MoNb$_2$Ti$_3$B$_4$(012) surface (P2/m, No. 10) by RPBE → RPBE adsorption energy of CO -2.23 eV
AlRe$_2$(001) surface (I4/mmm, No. 139) by RPBE → RPBE adsorption energy of CO -1.96 eV, RPBE adsorption energy of COOH -1.96 eV, DFT-RPBE adsorption energy of CO relative to that of COOH 0.00 eV
HfPd4Au4 (I4/mmm), (110) surface by RPBE → RPBE adsorption energy of CO -0.59 eV, RPBE adsorption energy of COOH 0.08 eV, DFT-RPBE adsorption energy of CO relative to that of COOH -0.67 eV
Ga$_8$Au$_3$Tb$_3$ (Immm, No. 71) by RPBE (remark: −0.85 eV on another face) → RPBE adsorption energy of CO -0.64 eV
TbMn6Ge6 (P6/mmm), (10-10) surface by RPBE → RPBE adsorption energy of CO -1.58 eV, RPBE adsorption energy of COOH -1.51 eV, DFT-RPBE adsorption energy of CO relative to that of COOH -0.07 eV
Sn$_2$CuAs$_3$(010) surface (Cc, No. 9) by RPBE → RPBE adsorption energy of CO -0.37 eV, RPBE adsorption energy of COOH -0.31 eV, DFT-RPBE adsorption energy of CO relative to that of COOH -0.06 eV
CuRhZr$_2$(010) surface (P2$_1$/m, No. 11) by RPBE → RPBE adsorption energy of CO -2.07 eV
CeRhSi2 (Cmcm), (001) surface, slab: large by RPBE → RPBE adsorption energy of CO -1.138 eV